Computed values

Task: estimate the rev-vdW-DF2 result for the dissociation of adsorbed SiHI into adsorbed SiI and adsorbed H on the Si-terminated (021) surface of C49-TiSi2 (indexed with a < c < b) (remark: not checked against measurements).
Answer: ΔE of reaction with adsorbates at infinite separation -0.48 eV

Task: estimate the HSE06 + Boltzmann transport with a constant mean free path result for Au2HfAl (Fm-3m) (r2SCAN structure) (remark: the same calculation in r2SCAN missed its lab check; the lattice has imaginary phonons at 295 K in one or more functionals).
Answer: ordinary R_H at 295 K (low-field limit, negative if electron-like) -4.12 ×10⁻¹⁰ m³/C

Q: What does transition-state theory on optB88-vdW//r2SCAN+rVV10 give for the reaction Ge-H* + BuSH → Ge-SBu* + H2 (BuSH = butanethiol) on germanium (100) surface, 2×1 dimer reconstruction, with one hydrogen atom on each dimer atom (A = 1.28 nm², P = 10 Pa) (remark: r2SCAN+rVV10 missed its lab check on sticking probabilities)?
A: The log₁₀ of the net reaction rate per surface site (s⁻¹) at 150 °C, side reactions ignored is -12.5, the log₁₀ of the net reaction rate per surface site (s⁻¹) at 250 °C, side reactions ignored is -10.1, the log₁₀ of the net reaction rate per surface site (s⁻¹) at 350 °C, side reactions ignored is -8.5 and the log₁₀ of the net reaction rate per surface site (s⁻¹) at 450 °C, side reactions ignored is -7.4.

Task: estimate the PBEsol on r2SCAN geometries result for a Co-on-Mo substitution (Co_Mo) in MoC (P-6m2) (chemical-potential range limited by precipitation of the pure elements or by vacancies forming spontaneously, without other compounds as competing phases) (remark: not checked against measurements).
Answer: heat of solution of bulk cobalt at the Mo-rich limit 2.36 eV and heat of solution of bulk cobalt at the C-rich limit 1.91 eV